At the SevenNet-0+D3(BJ) (machine-learned potential) level, ordered Ga0.5Al0.5As (P3m1, trigonal) (-1% (0001) biaxial strain) shows a lowest q = 0 optical phonon frequency ν_opt (minus sign if imaginary) of 72.40 cm-1.
According to PET-MAD-S 1.6 (machine-learned potential), Sn3Sb4 (P63/m, hexagonal) has a lowest q = 0 optical phonon frequency ν_opt (minus sign if imaginary) of -29.25 cm-1.
At the PBE level, RbO4I (F-43m, cubic) shows a lowest q = 0 optical phonon frequency ν_opt (minus sign if imaginary) of -95.20 cm-1.
At the LDA level, SnSi (Pmma) shows a lowest q = 0 optical phonon frequency ν_opt (minus sign if imaginary) of 57.63 cm-1.
At the PET-OMat-S (machine-learned potential) level, Li2IrWO6 (R-3, rhombohedral) shows a lowest q = 0 optical phonon frequency ν_opt (minus sign if imaginary) of 103.6 cm-1.
At the Stillinger-Weber (force field) level, Cd4SSeTe2 (Pm) shows a lowest q = 0 optical phonon frequency ν_opt (minus sign if imaginary) of 57.95 cm-1.
At the PBE level, ordered InSb0.25P0.75 (P-43m, cubic) shows a lowest q = 0 optical phonon frequency ν_opt (minus sign if imaginary) of 53.87 cm-1.
According to bond-order (force field), CdZnTe2 (P3m1) (+3% biaxial strain in the (0001) plane, other dimensions held) has a lowest q = 0 optical phonon frequency ν_opt (minus sign if imaginary) of 61.46 cm-1.
According to PBEsol, hexagonal-diamond Ge (P63/mmc) (+1.5% biaxial strain in the (0001) plane) has a lowest q = 0 optical phonon frequency ν_opt (minus sign if imaginary) of 50.69 cm-1.
At the PET-OMat-S (machine-learned potential) level, α-LiGaO2 ([0001] axis strained by -1.5%, remaining dimensions unchanged) shows a lowest q = 0 optical phonon frequency ν_opt (minus sign if imaginary) of 199.2 cm-1.
At the MACE-MPA-0+D3(BJ) (machine-learned potential) level, Ba2TiPbO6 (Amm2, orthorhombic) shows a lowest q = 0 optical phonon frequency ν_opt (minus sign if imaginary) of 76.84 cm-1.
At the rev-vdW-DF2 level, alpha-SnO (P4/nmm) shows a lowest q = 0 optical phonon frequency ν_opt (minus sign if imaginary) of 111.2 cm-1.
According to PBEsol, RhPtCu2 (P4/mmm, tetragonal) has a lowest q = 0 optical phonon frequency ν_opt (minus sign if imaginary) of 126.6 cm-1.
At the PET-OMat-S (machine-learned potential) level, TiMoCoAl (Pmmm) (-1.5% biaxial strain in the (010) plane) shows a lowest q = 0 optical phonon frequency ν_opt (minus sign if imaginary) of 105.1 cm-1.
At the r2SCAN level, a sheet of ordered In0.5Ga0.5S (under an in-plane biaxial strain of +1%) shows a lowest q = 0 optical phonon frequency ν_opt (minus sign if imaginary) of 56.42 cm-1.
At the PET-OMAD-S (machine-learned potential) level, SiGe7 (P-43m) (+1.6% biaxial strain in the (111) plane) shows a lowest q = 0 optical phonon frequency ν_opt (minus sign if imaginary) of 73.72 cm-1.